We ran r2SCAN on the Ca–N complex (CaHf–NO) in monoclinic HfO2 [P2_1/c] (defect charge +2, O site with CN = 3, C1 point symmetry) and found that its ⟨d(N–O)⟩ over 2 O neighbors of the defect N is 1.368 angstrom and its net μ_spin is 1 Bohr magnetons.